bare CoSi2(111) slab whose topmost trilayer is Si–Co–Si, I atom (bonded to Si) of intact adsorbed SiI4, coverage = 0.91/nm2 by r2SCAN ΔSCF on r2SCAN+rVV10 geometries (remark: its lab check passed, but had no case like this; at best metastable, as a reacted form is lower; a charge-transfer final state, so the main line may lie higher) -> I 3d5/2 core-level binding energy relative to EF (calibrated against one experimental peak) 619.46 eV